Calculated properties

DSH predicts that rhombohedral Lu₂BiSbO₆ (space group R3) has a computed E_g^dir of 5.507 eV. As measured, GaSe (phase not stated) at ambient pressure has a smallest direct gap of 2.02 eV (single crystal, 298 K). r2SCAN0 gives γ′-GaSe (under 1 GPa pressure) a computed E_g^dir of 2.554 eV. HSE06+D3(BJ) predicts that monoclinic SnWMoS₆ (space group Cm) has a computed E_g^dir of 0.992 eV. DD-r2SCANH predicts that monoclinic Ga₃AlP₃Sb (space group Cm) has a computed E_g^dir of 1.553 eV.